First-principles data

r²SCAN+rVV10 run on MnIn2SnI6 [R3], 119Sn Mössbauer spectrum finished: Sn isomer shift relative to CaSnO3 or SnO2 = 3.98 mm/s, electric quadrupole splitting at the tin nucleus = -0.07 mm/s, main component V_zz of the EFG tensor at Sn = 0.80 ×10²¹ V/m², asymmetry parameter of the electric field gradient at Sn = 0.26